DFT results

Q: What does r2SCAN give for monoclinic TiW3Si2 (No. 15)?
A: The formation energy is -0.34 eV/atom.

Task: estimate the r2SCAN result for orthorhombic Ba2HfOS3 (No. 62).
Answer: formation energy -2.45 eV/atom